Simulation summary

With PBEsol + SOC, we obtain for half-Heusler BiCuMg (F$\bar{4}$3m, no. 216) a superconducting Tc (mu* = 0.10) of 0.00 K and a superconducting Tc (mu* = 0.16) of 0.00 K.

With DFT (r2SCAN), we obtain for C$_3$Mo$_2$Zr$_2$ (C2/m, no. 12) a superconducting Tc (mu* = 0.10) of 3.3 K and a superconducting Tc (mu* = 0.16) of 0.99 K.

With DFT (r2SCAN), we obtain for Al$_2$Ni$_6$Sc$_3$ (Im$\bar{3}$m, no. 229) a superconducting Tc (mu* = 0.10) of 0.00 K and a superconducting Tc (mu* = 0.16) of 0.00 K.

With DFT (r2SCAN), we obtain for MoNTa (P4/nmm, no. 129) a superconducting Tc (mu* = 0.10) of 1.1 K and a superconducting Tc (mu* = 0.16) of 0.17 K.